Computed values

HSE06 on r2SCAN geometries gives an O atom (bonded to 2 Ga and 1 Zn; 2.65 Å from the defect) at interstitial H (charge -1; as a hydroxyl; nearest metals Zn at 2.5 Å, Ga at 2.5 Å, In at 2.6 Å, In at 2.7 Å and Zn at 3.0 Å) in underdense amorphous InGaZnO$_{4}$ of density 5.24 g/cm³ (remark: such values missed their lab check; a learned potential made the glass; metals trap two of the electrons, and in HSE06 such forms are almost never as stable as charge +1; includes a lasting rearrangement of the glass) a C_Q(¹⁷O) of 5.80 MHz.